Simulation summary

At the DFT-r2SCAN level, YCuMnGe₂ (I4̄m2) (uniaxial [110] strain of +1.5%, laterally clamped) shows a calculated band gap of 0.00 eV.
At the SG4 level, SrCaNBr (P3̄m1) (remark: without LO-TO splitting) shows a top optical phonon of 458 cm⁻¹.
According to AM05, InB₃As₂Sb₂ (P4̄m2) has a calculated band gap of 0.00 eV.
According to DFT-r2SCAN, Sr2MnO2Cl2 (I4/mmm) has an energy of formation of -2.64 eV per atom.
At the mBEEF level, Y₃BiO₄Se₂ (Amm2) shows an energy of formation of -2.76 eV per atom.
According to PBEsol on HSE06 bands + spin-orbit coupling, LiScSeTe (R3m) has an electron mobility at 300 K (mean over directions) of 54.93 cm²/(V s), an electron mobility at 300 K (in the basal plane) of 61.33 cm²/(V s), an electron mobility at 300 K (along c) of 42.14 cm²/(V s), a hole mobility at 300 K (mean over directions) of 87.82 cm²/(V s), a hole mobility at 300 K (in the basal plane) of 123.0 cm²/(V s) and a hole mobility at 300 K (along c) of 17.40 cm²/(V s).
According to r2SCAN+rVV10, InS (Pnnm) (+1% biaxial strain in the (100) plane) has an energy relative to the unstrained cell of 0.939 meV/atom and a mean in-plane stress, positive in tension of 0.648 GPa.
According to PET-OMat-S (machine-learned potential), NbCo₂Zn (Fm3̄m) (remark: without LO-TO splitting) has a top optical phonon of 224 cm⁻¹.
According to DFT-PBEsol, Cs₃PS₃ (R3m) has a shear modulus (Hill average) of 7.58 GPa, a Young's modulus (Hill average) of 19.46 GPa, an elastic constant C11 of 20.43 GPa, an elastic constant C12 of 5.71 GPa and an elastic constant C13 of 12.90 GPa.
According to MACE-MPA-0 (machine-learned potential), MgPdGa (I4mm) has an elastic constant C44 of 54.72 GPa and a Poisson's ratio (Hill average) of 0.338.
According to SevenNet-l3i5 (machine-learned potential), CdZn₂OTe₂ (Imm2) (remark: doubtful: it relaxed to a cell whose proportions differ from the given one's by over 8%) has a highest zone-centre vibration of the computed cell of 304.9 cm⁻¹.
According to DFT (LDA), Ag₃CoAl₄ (P4/mmm) has a density of states within about 0.2 eV of the Fermi level of 0.442 states/eV per atom, a spin polarisation near the Fermi level of -10.03 % and a largest spin moment on one atom of 0.213 μB.